Simulation summary

Within hybrid DFT (HSE06), CaNiCo₂O₆ in Cmcm, no. 63 is found to have a lattice thermal conductivity κa at 300 K (Boltzmann transport, HSE06 hybrid functional) of 50.58 W m-1 K-1, a b-axis lattice thermal conductivity at 300 K (HSE06, phonon BTE) of 57.55 W m-1 K-1, a κL,c (300 K, BTE, HSE06) of 8.67 W m-1 K-1, a phonon mean-free-path at a normalised accumulated thermal conductivity of 0.5 at 300 K (Peierls–Boltzmann equation, HSE06) of 51.9 nm, an orientation-averaged phonon thermal conductivity at 300 K excluding phonon-isotope scattering (BTE with the HSE06 hybrid functional) of 40.01 W m-1 K-1 and a relative weight of the four-phonon channel in the scattering of phonons that carry heat, from HSE06-based Boltzmann transport at 300 K of 6.0 %.

Within r²SCAN+rVV10, PtSiS in P213 (temperature: 300) is found to have a lattice contribution to the thermal conductivity at 300 K, maximized over direction (Boltzmann equation, r2SCAN functional) of 45.03 W m-1 K-1, an average lattice thermal conductivity κL at 300 K without isotope scattering (Boltzmann transport equation, r2SCAN) of 46.27 W m-1 K-1, a τ_4ph⁻¹/τ_tot⁻¹ for heat-carrying modes (r2SCAN-BTE, T = 300 K) of 4.0 %, a mean free path above which phonons carry half of the heat at 300 K (Boltzmann transport, r²SCAN) of 268.4 nm, a κ_lat along the a axis at 300 K from the phonon Boltzmann equation in r2SCAN of 45.03 W m-1 K-1 and a lattice thermal conductivity along the b axis at 300 K (BTE, r2SCAN) of 45.03 W m-1 K-1.

Rb3Ge2Br7 in P21/c was studied in r²SCAN+rVV10, where its magnetization M equals 0.0 μ_B/atom.

Within DFT (r2SCAN), Li₂In₂AlGe₂As in Cmc2₁, no. 36 is found to have a V/N of 21 Å³/atom.

Within DFT (r2SCAN), MgHf2H6 in R-3m is found to have a V/N of 9 Å³/atom.

Within DFT (r2SCAN), the (031) surface plane of Pt₃Al₄Si₄ in Ibam, no. 72 is found to have a surface energy of 1.0 J/m2.

Within r²SCANh, LiN3 in C2/m is found to have a calculated smallest direct band-gap energy Eg,dir of 5.44 eV, a crystallographic density Dx of 1.91 g/cm3 and an energy relative to competing phases of 45 meV/atom. Measurements on LiN3 (C2/m) find a density of 1.84 g/cm³ (monoclinic).

Within hybrid DFT (HSE06), Si₁₃As₉ in P2/m, no. 10 is found to have a calculated smallest direct band-gap energy Eg,dir of 1.06 eV.